First-principles data

compound & space group & functional & remark & enthalpy of mixing ΔH_mix from the P42/mnm end members SiO2 and HfO2 [meV atom⁻¹] \\
\hline
HfSiO4 & I41md & DFT (PBEsol) & doubtful: the cell and its end members may not have kept one structure & 160.4 \\